With r2SCAN meta-GGA, we obtain for AgHg₂InS₄ (I-42m) a magnetization M of 0.00 μ_B/atom. With HSEsol, we obtain for CuAlTeSe (Cc) a magnetization M of 0.00 μ_B/atom. Calculations on Pd6GaAl (P4/mmm) with r2SCAN meta-GGA yield a magnetization M of 0.00 μ_B/atom. With r2SCAN+rVV10, we obtain for Ba₂In₂Se₅ (Pbca) a magnetization M of 0.00 μ_B/atom. Calculations on CaInO(BO₃) (Pnma) with r2SCAN meta-GGA yield a magnetization M of 0.00 μ_B/atom. Calculations on K₂Th₂S₅ (Cmce) with r2SCAN+rVV10 yield a magnetization M of 0.00 μ_B/atom. Calculations on Ti2AsTe2 (R-3m) with r2SCAN meta-GGA yield a magnetization M of 0.00 μ_B/atom. With r2SCAN meta-GGA, we obtain for ordered Zr₀.₅Ti₀.₅N (R-3m) a magnetization M of 0.00 μ_B/atom.